First-principles data

Formula; Symmetry; Case; Theory; Remark; Result
LiMgPdSb; F-43m; compare: mixture; DFT (PBEsol); -; Eg (PBEsol) 0.00 eV
farringtonite-type cobaltous phosphate; -; -; HSE06 hybrid DFT; -; calculated Eg 4.74 eV
Si4TeS3; Pmn21; -; r²SCAN+rVV10; -; "mass per unit volume 3.24 g cm⁻³; E_hull (compound itself excluded from the hull) 584 meV atom⁻¹; cohesive energy 3.73 eV/atom"
Ti4O5; I4/m; (001) surface; r2SCAN meta-GGA; -; r²SCAN adsorption energy of H -0.35 eV
MgZn3O4; Pmn21; ion: Cu, by: interstitial, directions: 1; HSE06 (on a learned potential's structures, which DFT didn't relax again where its forces were small, with any size correction from that potential's own relaxations, and in HSE06's lattice); here with no correction for the supercell's size; HSE06-calculated migration energy Em of Cu_i along the easiest route 0.363 eV
Li5BiO5; C2/m; -; HSE06 hybrid DFT; -; calculated minimum vertical gap between the valence and conduction bands 3.54 eV
Pd5Se8; F-43m; (100) surface; r2SCAN meta-GGA; -; surface energy per unit area 0.43 J/m2
magnesium dinitrate; Pa-3, no. 205; -; derived from HSE06, and from the study of self-trapping (r²SCAN, with the carrier's self-interaction removed), with any spin-orbit correction; -; calculated separation of the self-trapped hole level from the CBM (any SOC correction included in the gap) 3.95 eV
HfTc2Sb(110) surface; Fm-3m, no. 225; -; r²SCAN+rVV10; -; surface energy per unit area 2.31 J/m2
C4N6; Cmce, no. 64; -; HSE06 hybrid DFT; -; calculated minimum vertical gap between the valence and conduction bands 3.00 eV
wurtzite-stannite CZSiS; -; -; the study of doping limits (r²SCAN+rVV10, against HSE06's band edges); -; "n-type Fermi-level limit below EC 1.533 eV; E_pin(p-type) − E_VBM 0.12 eV"
MgNiSb2; P-3m1; (01-12) surface, no spin; r2SCAN meta-GGA; -; work function Φ 4.19 eV
Hf2CS MAX phase(10-10) surface; -; -; r²SCAN+rVV10; -; surface energy per unit area 2.28 J/m2
Ti5Sn2; C2/m, no. 12; -; r2SCAN meta-GGA; -; "mass per unit volume 6.20 g cm⁻³; E_hull (compound itself excluded from the hull) 32 meV atom⁻¹; cohesive energy 4.61 eV/atom; N(EF) 0.73 per eV per atom"
SrAg6Si2; P4/mmm, no. 123; -; r2SCAN meta-GGA; -; formation energy from the elements -0.15 eV/atom
GdInO3; P63cm; -; HSE06 hybrid DFT; -; "calculated minimum vertical gap between the valence and conduction bands 3.67 eV; calculated E_gap with SO coupling 3.42 eV"